Σ21 (4-21)[11-2] symmetric tilt grain boundary in rock-salt ZrN by PBEsol + Landauer transport (remark: the same calculation in r2SCAN missed its lab check on pure metals' clean boundaries) → Sharvin-corrected specific resistance 1.65 fΩ m², mean electron reflection probability 64.8 %, area-normalised Landauer conductance, G/A 0.3941 ×10¹⁵ S/m²
OH-terminated amorphous SiO2 (4.1 OH nm⁻²), reaction O-H* + O-GeMe3* → (O)2GeMe2* + CH4 (later ligand exchange; following O-H* + GeMe4 → O-GeMe3* + CH4; the grafted Ge is bonded to one O of the surface), periodic cell with a 1.45 nm² cross section by r2SCAN+rVV10 (remark: one patch of a glass that a learned potential made; charges from the smooth valence density) → atoms-in-molecules (Bader) charge on the reacting oxygen in the activated complex -1.51 e, atoms-in-molecules (Bader) charge on the reacting hydrogen in the activated complex 0.20 e, atoms-in-molecules (Bader) charge on the reacting germanium in the activated complex 1.82 e, atoms-in-molecules (Bader) charge on the reacting carbon in the activated complex -0.26 e
diffusion of the substitutional Mo–Ni-vacancy pair along the Σ3 (111)[1-10] STGB of CsCl-type NiAl by r²SCAN (remark: not checked against measurements) → defect segregation energy, E_seg, from the NiAl bulk to the boundary (negative for attraction) -0.60 eV
an O dangling bond (backed by two Hf) near the interface of amorphous HfO2 on monolayer MoS2, 1.4 Å into the amorphous HfO2 from interface 2, total charge 0, reaction: O-H + H′2 → O-H′ + HH′ by r2SCAN+rVV10 + transition-state theory with a kT/h prefactor (remark: one path at one site in one model; not checked against measurements) → lg(kf/s⁻¹), ZPE-corrected, at 125 °C -2.2, lg(kf/s⁻¹), ZPE-corrected, at 400 °C 4.2, log10(k_rev/s⁻¹) with zero-point energy correction at 125 °C -2.7, log10(k_rev/s⁻¹) with zero-point energy correction at 400 °C 3.9
amorphous Ga-Zn-O with Ga:Zn = 1:2, O atom (neighbours Zn at 1.95 Å (which has 3 O), Zn at 1.99 Å (4 O), Ga at 2.06 Å (5 O), Zn at 2.11 Å (5 O); 2.63 Å from the defect) at an O vacancy (charge +2; the missing O was bonded to 4 Zn; nearest metals Zn at 2.2 Å, Zn at 2.6 Å, Zn at 2.8 Å, Ga at 3.1 Å and Zn at 3.3 Å) by LAK on r2SCAN geometries (remark: such values missed their lab check; a learned potential made the glass; includes a lasting rearrangement of the glass; the sign means little, as η is near 1) → ¹⁷O NMR quadrupolar coupling parameter C_Q 2.36 MHz, ηQ 0.88
Hf0.5Zr0.5O2/SiO2 on Si(001), Hf atom (bonded to 1 H at 1.82 Å and 5 O at 1.95 to 2.69 Å; bonded to the added H; 2.6 Å into the amorphous Hf0.5Zr0.5O2 from the SiO2/Hf0.5Zr0.5O2 interface nearest the channel's lower face) at interstitial H (charge -1; 1.6 Å into the amorphous Hf0.5Zr0.5O2 from the SiO2/Hf0.5Zr0.5O2 interface nearest the channel's lower face) in a stack by HSE06 ΔSCF (remark: atoms' shifts narrowly missed their lab check; one small model of the interface; includes a wider rearrangement of the stack; a final state kept from drawing electrons into an empty level; the frozen core made Hf's shifts 21% too large in test molecules) → ΔEB(Hf 4f) referenced to the average line position inside the a-Hf0.5Zr0.5O2 layer without the defect -0.67 eV
rutile GeO2, germanium-site technetium (Tc_Ge), charge -1, spin 1, about D2h symmetry, nucleus: Tc with 6 O at 2.00 to 2.01 Å, part of the defect and with the most spin by DD-PBE0 on HSE06 geometries (remark: not checked against measurements) → ⁹⁹Tc quadrupole coupling χ = eQV_zz/h -52.4 MHz
the aqueous cleavage of the Si-Si bond of Si(OH)2-Si on an edge of a ten-atom cage cut from silicon and capped with H, as on a (100) face (a cluster model of silicon) by water (helped by H3PO4), 3 further explicit waters, etchant at 1 mol/L, an alternative to the lowest path found, associative path by LC-ωPBE-D3(BJ)/SMD//B3LYP-D4 (remark: this method missed its lab check) → Gibbs free energy barrier at 25 °C (largest rise from the reactants or any preceding minimum) 100.0 kJ mol⁻¹
monoclinic HfO2, yttrium–lithium complex (Y_Hf–Li_i), charge +1, spin 1/2, about C1 symmetry, nucleus: Hf with 7 O at 2.04 to 2.20 Å, 2.1 Å from the atom with the most spin by PBEsol on HSE06 geometries (remark: a lower, rearranged state exists) → integrated spin magnetization in the atom's Voronoi volume -0.011 electrons
Sb-site-doped InSb (F-43m) with 9.0×10²⁰ Se atoms per cm³ (6.25% of that sublattice), periodically repeated neutral impurity, at the pure host's r2SCAN+rVV10 lattice constants, SOC not included by LAK on r2SCAN geometries (remark: the same calculation in HSE06 missed its lab check) → optical bandgap increase with EF raised rigidly in the undoped host bands to give the same electron count 1.071 eV, m*_opt (undoped host, rigid bands, same electron concentration) 0.210 m_0, ħω_p (unscreened, undoped host in the RBA, equal electron density) 2.43 eV
amorphous In-Zn-O with In:Zn = 1:3, Zn atom (bonded to 5 O; 2.73 Å from the defect) at an O vacancy with one H 2.2 Å away (charge -1; as H on metal; the missing O was bonded to 1 In and 3 Zn; the metals nearest to the vacant site are Zn at 1.6 Å, In at 1.9 Å, Zn at 2.1 Å, Zn at 2.2 Å and Zn at 3.2 Å) by r²SCAN (remark: such values missed their lab check; a learned potential made the glass; the structure isn't a minimum in HSE06; it may ionize in a larger cell; metals trap two of the electrons, and in HSE06 such forms are almost never as stable as charge +1) → QCC C_Q for Zn-67 12.1 MHz, ηQ 0.58
ZrSiO4 [No. 141], zirconium-site yttrium (Y_Zr), charge +1, spin 1, about C1 symmetry, nucleus: O with 1 Si at 1.66 Å and 2 Zr at 2.22 to 2.29 Å, 6.87 Å from the atom with the most spin by HSE → isotropic ¹⁷O hyperfine constant A_iso -24.9 MHz, axial component of the ¹⁷O hyperfine tensor, (A∥ − A_iso)/2 -27.8 MHz, integrated spin magnetization in the atom's Voronoi volume 0.336 electrons, atomic s spin population ρs (PAW sphere) 0.008 electrons, Np↑ − Np↓ in the atom's PAW sphere 0.290 electrons
amorphous Ga-Zn oxide (Ga:Zn = 5:1), Zn atom (bonded to 5 O; to 4 O without the defect; 2.47 Å from the defect) at interstitial H (charge -1; as a hydroxyl; nearest metals Zn at 2.5 Å, Ga at 2.5 Å, Zn at 2.6 Å, Ga at 2.8 Å and Ga at 3.0 Å) by r²SCAN (remark: not checked against measurements; a learned potential made the glass; metals trap two of the electrons; without the cell's charged background, about 0.2 eV higher per unit of positive charge; with the core hole its sign may differ) → Zn 1s binding energy shift without final-state effects, relative to the Zn average in the defect-free film 0.18 eV, Zn 1s BE shift (initial state only, same atom, defective minus pristine) 0.08 eV
amorphous Ga2O3 (a-Ga2O3), O atom (of a hydroxyl; neighbours Ga at 1.83 Å (which has 4 O), Ga at 2.03 Å (6 O); H at 0.978 Å; 0.98 Å from the defect) at interstitial H (charge -1; as a hydroxyl; nearest metals Ga at 2.3 Å, Ga at 2.5 Å, Ga at 2.7 Å, Ga at 2.8 Å and Ga at 3.0 Å) by r²SCAN (remark: such values missed their lab check; a learned potential made the glass; metals trap two of the electrons; includes a lasting rearrangement of the glass) → ¹⁷O NMR quadrupolar coupling parameter C_Q 7.48 MHz, ηQ 0.59
zinc-blende InP [F-43m], O on P's site next to P on In's site, charge +1, atom: In with 1 O at 2.17 Å and 3 P at 2.55 to 2.58 Å, 2.2 Å from the defect by r2SCAN ΔSCF (remark: such values missed their lab check, which had only other elements; one k-point can split like atoms by about 0.3 eV) → In 3d core-level shift relative to the perfect crystal 0.37 eV, initial-state contribution to the In 3d core-level shift relative to the perfect crystal 0.22 eV, core-hole screening component of the indium 3d XPS chemical shift vs. the defect-free crystal 0.15 eV
wurtzite GaN [P63mc], Ca on Ga's site next to Cd on Ga's site, net spin 1 μB at charge -1 and 0 μB at charge -2, in a metastable form at charge -2 by r²SCAN (remark: the pair isn't bound at some charges) → mass-weighted displacement ΔQ between charge states -1 and -2 1.69 amu^½ Å, maximum displacement of any atom between the q = -1 and q = -2 geometries 0.17 angstrom
shorted MFM stack of RuAl(110)/o-Hf0.5Zr0.5O2(001) (Pca21)/RuAl(110), 8 cation planes thick, ordered alloy, CsCl-type RuAl strained to fit the film, abrupt single-domain model, polarization counted from cubic fluorite, with 1 O removed for each outermost cation at its top interface by PBEsol on r2SCAN+rVV10 geometries (remark: not checked against measurements; a band edge may be pinned at the Fermi level; such voltages were far off in lab checks, mostly with the wrong sign) → built-in bias Vbi (TE minus BE electron barrier, D = 0) -0.66 V
Ga_As centre near the interface of HfO2-capped GaAs(110), 1.1 Å deep in GaAs, measured from interface 1 (upper (110) face of GaAs against HfO2), 3 Ga + 1 Hf neighbours by HSE (remark: one site in one model; one charge is only metastable; this method missed its lab check) → vertical trap level above EV of GaAs, charge state +1 → 0 0.21 eV, Franck-Condon shift in the final state of the +1 → 0 charge transition 0.42 eV, mass-weighted displacement ΔQ between charge states +1 and 0 3.3 amu^½ Å
α-Al2O3 [No. 167], carbon–carbon complex (C_Al–C_O), charge 0, C1 symmetry, local vibrational mode: the highest of 3, shared by the defect's C and C by r²SCAN → E_kin(atom)/E_kin(mode) for the other of the two C atoms in the defect 0.62, fractional contribution of one of the defect's two carbon atoms to the kinetic energy of the mode 0.35, angle of the mode eigenvector to the crystallographic c axis at the second of the defect's two carbon atoms 89 degrees
one hafnium atom on an unsupported 1T-HfSe2 monolayer with two selenium vacancies, one on each side, at the closest possible distance by RPBE on r2SCAN+rVV10 geometries (remark: not checked against measurements; the empty opening is metastable) → Eb for penetration through the sheet, from the landing site 1.33 eV
polar o-phase (Pca21) ZrO2 containing uncompensated O vacancies at a site concentration of 1.56%, (001) film, -2% biaxial strain, Zr32O63 supercell, uniform switching with polar and spacer layers exchanging roles by HSE06 on r2SCAN+rVV10 geometries → computed energy band gap (at the transition state) 2.27 eV
gas-phase ligand exchange Rh(EtCp)(CO)2 + AlH3 → RhH(CO)2 + AlH2(EtCp) by PBE0-D3(BJ)//ωB97X-D3(BJ) (remark: not checked against measurements) → ΔrH(298 K) 85.2 kJ mol⁻¹
amorphous SiO_x (x = 1.75) in a supercell of composition Si40O70, reaction Si-O + H2 → Si-H + H-O of one molecule with one Si-O bond, at a typical Si–O–Si linkage of 123°, breaking bond 1.61 Å, target Si bonded to 4 O, leaving O to 2 Si by PBE0-D3(BJ) on r2SCAN+rVV10 geometries (remark: the glass is a bond-switching model; the highest of 2 saddles) → computed zone-center band gap of the transition-state supercell 6.35 eV
pristine Ir(111) slab, band of the symmetric Ir-N stretch of N bonded to two C and two Ir (mixed with the motion of the slab's own bonds; one mode per cell) at the reacting site before the step NMe2* + H* → HNMe2 (earlier: HNMe2 dissociates at a bond to H), lateral cell size 1.0 nm² by r2SCAN+rVV10 (remark: such values missed their lab check in r2SCAN+rVV10) → band position (harmonic approximation) 315 1/cm, vibrational wavenumber in the harmonic approximation with hydrogen exchanged for deuterium 288 1/cm